ordered CdSnSb<sub>1.5</sub>As<sub>0.5</sub> (C2); r2SCAN+rVV10; elastic stiffness constant C<sub>11</sub> 75.0 GPa; elastic stiffness constant C<sub>12</sub> 38.4 GPa; elastic stiffness constant C<sub>13</sub> 28.7 GPa; elastic stiffness constant C<sub>22</sub> 66.5 GPa; elastic stiffness constant C<sub>23</sub> 38.8 GPa; elastic stiffness constant C<sub>33</sub> 75.0 GPa
Ca<sub>3</sub>NiP<sub>4</sub> (Immm); DFT-r2SCAN; elastic stiffness constant C<sub>11</sub> 118 GPa; elastic stiffness constant C<sub>12</sub> 29.2 GPa; elastic stiffness constant C<sub>13</sub> 36.4 GPa; elastic stiffness constant C<sub>22</sub> 162 GPa; elastic stiffness constant C<sub>23</sub> 48.6 GPa; elastic stiffness constant C<sub>33</sub> 128 GPa
Ba<sub>2</sub>SrMg<sub>3</sub> (P4/mmm); DFT-r2SCAN; elastic stiffness constant C<sub>11</sub> 24.8 GPa; elastic stiffness constant C<sub>12</sub> 14.6 GPa; elastic stiffness constant C<sub>13</sub> 14.0 GPa; elastic stiffness constant C<sub>33</sub> 26.1 GPa; elastic stiffness constant C<sub>44</sub> 18.2 GPa; elastic stiffness constant C<sub>66</sub> 20.0 GPa
La2RuZn (P21/m); DFT-r2SCAN (remark: elastically unstable); elastic stiffness constant C<sub>46</sub> -3.7 GPa
YMnRh<sub>2</sub> (Fm-3m); DFT-r2SCAN; elastic stiffness constant C<sub>11</sub> 203 GPa; elastic stiffness constant C<sub>12</sub> 101 GPa; elastic stiffness constant C<sub>44</sub> 55.5 GPa
La<sub>8</sub>RhCu<sub>2</sub> (C2/m); DFT-r2SCAN; elastic stiffness constant C<sub>44</sub> 15.6 GPa; elastic stiffness constant C<sub>55</sub> 9.7 GPa; elastic stiffness constant C<sub>66</sub> 22.1 GPa; elastic stiffness constant C<sub>15</sub> 2.7 GPa; elastic stiffness constant C<sub>25</sub> 0.7 GPa; elastic stiffness constant C<sub>35</sub> -4.0 GPa
LaIrCu (Imma); DFT-r2SCAN; elastic stiffness constant C<sub>44</sub> 47.3 GPa; elastic stiffness constant C<sub>55</sub> 43.7 GPa; elastic stiffness constant C<sub>66</sub> 23.1 GPa
ordered TiGe<sub>0.5</sub>Si<sub>0.5</sub> (Amm2); DFT-r2SCAN; elastic stiffness constant C<sub>11</sub> 265 GPa; elastic stiffness constant C<sub>12</sub> 118 GPa; elastic stiffness constant C<sub>13</sub> 66.6 GPa; elastic stiffness constant C<sub>22</sub> 215 GPa; elastic stiffness constant C<sub>23</sub> 67.3 GPa; elastic stiffness constant C<sub>33</sub> 331 GPa
MnRuIr<sub>6</sub> (P-6m2); DFT-r2SCAN; elastic stiffness constant C<sub>11</sub> 574 GPa; elastic stiffness constant C<sub>12</sub> 199 GPa; elastic stiffness constant C<sub>13</sub> 197 GPa; elastic stiffness constant C<sub>33</sub> 606 GPa; elastic stiffness constant C<sub>44</sub> 119 GPa
erbium oxyfluoride (ErOF) (R-3m); DFT-r2SCAN; elastic stiffness constant C<sub>11</sub> 266 GPa; elastic stiffness constant C<sub>12</sub> 115 GPa; elastic stiffness constant C<sub>13</sub> 111 GPa; elastic stiffness constant C<sub>33</sub> 234 GPa; elastic stiffness constant C<sub>44</sub> 91.7 GPa; elastic stiffness constant C<sub>14</sub> 30.2 GPa
Mn<sub>6</sub>Si<sub>5</sub> (Ibam); DFT-r2SCAN; elastic stiffness constant C<sub>44</sub> 61.0 GPa; elastic stiffness constant C<sub>55</sub> 91.3 GPa; elastic stiffness constant C<sub>66</sub> 109 GPa
Sc<sub>12</sub>Cu<sub>6</sub>In (Im-3); DFT-r2SCAN; elastic stiffness constant C<sub>11</sub> 122 GPa; elastic stiffness constant C<sub>12</sub> 54.0 GPa; elastic stiffness constant C<sub>44</sub> 39.3 GPa
Ti<sub>3</sub>O<sub>5</sub>F (P-1); r2SCAN+U; elastic stiffness constant C<sub>44</sub> 83.3 GPa; elastic stiffness constant C<sub>55</sub> 94.6 GPa; elastic stiffness constant C<sub>66</sub> 136 GPa; elastic stiffness constant C<sub>14</sub> 3.1 GPa; elastic stiffness constant C<sub>15</sub> -47.2 GPa; elastic stiffness constant C<sub>16</sub> -11.8 GPa
Ca<sub>2</sub>NiGa<sub>3</sub> (Cm); DFT-r2SCAN; elastic stiffness constant C<sub>46</sub> 11.5 GPa
Rb<sub>2</sub>Ti<sub>4</sub>H<sub>3</sub>F<sub>21</sub> (P-1); DFT-r2SCAN; elastic stiffness constant C<sub>45</sub> 1.1 GPa; elastic stiffness constant C<sub>46</sub> 2.9 GPa; elastic stiffness constant C<sub>56</sub> 1.9 GPa
BaPd<sub>2</sub>InGe (P4/nmm); DFT-r2SCAN; elastic stiffness constant C<sub>11</sub> 108 GPa; elastic stiffness constant C<sub>12</sub> 49.8 GPa; elastic stiffness constant C<sub>13</sub> 70.2 GPa; elastic stiffness constant C<sub>33</sub> 91.6 GPa; elastic stiffness constant C<sub>44</sub> 30.1 GPa; elastic stiffness constant C<sub>66</sub> 9.6 GPa
Nb4Mn3Fe (Pmmm); DFT-r2SCAN; elastic stiffness constant C<sub>11</sub> 405 GPa; elastic stiffness constant C<sub>12</sub> 132 GPa; elastic stiffness constant C<sub>13</sub> 128 GPa; elastic stiffness constant C<sub>22</sub> 337 GPa; elastic stiffness constant C<sub>23</sub> 188 GPa; elastic stiffness constant C<sub>33</sub> 337 GPa
LaAuIn3 (I4mm); DFT-r2SCAN; elastic stiffness constant C<sub>11</sub> 102 GPa; elastic stiffness constant C<sub>12</sub> 49.2 GPa; elastic stiffness constant C<sub>13</sub> 59.9 GPa; elastic stiffness constant C<sub>33</sub> 106 GPa; elastic stiffness constant C<sub>44</sub> 33.2 GPa; elastic stiffness constant C<sub>66</sub> 35.0 GPa
MgZnSnSe4 (I-4); r2SCAN+rVV10; elastic stiffness constant C<sub>11</sub> 50.9 GPa; elastic stiffness constant C<sub>12</sub> 29.8 GPa; elastic stiffness constant C<sub>13</sub> 29.8 GPa; elastic stiffness constant C<sub>33</sub> 53.6 GPa; elastic stiffness constant C<sub>44</sub> 28.2 GPa; elastic stiffness constant C<sub>66</sub> 29.4 GPa
YInWO<sub>6</sub> (P4<sub>2</sub>nm); DFT-r2SCAN; elastic stiffness constant C<sub>11</sub> 227 GPa; elastic stiffness constant C<sub>12</sub> 163 GPa; elastic stiffness constant C<sub>13</sub> 127 GPa; elastic stiffness constant C<sub>33</sub> 381 GPa; elastic stiffness constant C<sub>44</sub> 62.4 GPa; elastic stiffness constant C<sub>66</sub> 159 GPa
TaVAl (Amm2); DFT-r2SCAN; elastic stiffness constant C<sub>11</sub> 330 GPa; elastic stiffness constant C<sub>12</sub> 109 GPa; elastic stiffness constant C<sub>13</sub> 106 GPa; elastic stiffness constant C<sub>22</sub> 278 GPa; elastic stiffness constant C<sub>23</sub> 114 GPa; elastic stiffness constant C<sub>33</sub> 304 GPa
BaAu<sub>2</sub>F<sub>12</sub> (P-4m2); r2SCAN+rVV10 (remark: elastically unstable); elastic stiffness constant C<sub>11</sub> 19.9 GPa; elastic stiffness constant C<sub>12</sub> 21.6 GPa; elastic stiffness constant C<sub>13</sub> 14.0 GPa; elastic stiffness constant C<sub>33</sub> 27.6 GPa; elastic stiffness constant C<sub>44</sub> -0.4 GPa; elastic stiffness constant C<sub>66</sub> 11.5 GPa
Ta<sub>5</sub>Nb<sub>4</sub>Pt (P4/mmm); DFT-r2SCAN; elastic stiffness constant C<sub>11</sub> 276 GPa; elastic stiffness constant C<sub>12</sub> 176 GPa; elastic stiffness constant C<sub>13</sub> 158 GPa; elastic stiffness constant C<sub>33</sub> 285 GPa; elastic stiffness constant C<sub>44</sub> 44.6 GPa; elastic stiffness constant C<sub>66</sub> 54.5 GPa
Zr5TaRu4 (P4/mmm); DFT-r2SCAN; elastic stiffness constant C<sub>11</sub> 330 GPa; elastic stiffness constant C<sub>12</sub> 106 GPa; elastic stiffness constant C<sub>13</sub> 111 GPa; elastic stiffness constant C<sub>33</sub> 287 GPa; elastic stiffness constant C<sub>44</sub> 73.1 GPa; elastic stiffness constant C<sub>66</sub> 66.8 GPa